At the PBEsol level, a 2D slab of HfTaSe4 shows a work function of 4.9 eV.